We ran optB86b-vdW+U on ScIrSi3 (I4mm) (on the lattice of YIrSi3) and found that its D(E) averaged from about 0.2 eV below to about 0.2 eV above EF is 0.319 states/eV per atom.

We ran mBEEF on Mo3Cu (Cmmm) (on the lattice of V3Cu) and found that its D(E) averaged from about 0.2 eV below to about 0.2 eV above EF is 0.499 states/eV per atom and its average Fermi velocity is 7.416 10⁵ m/s.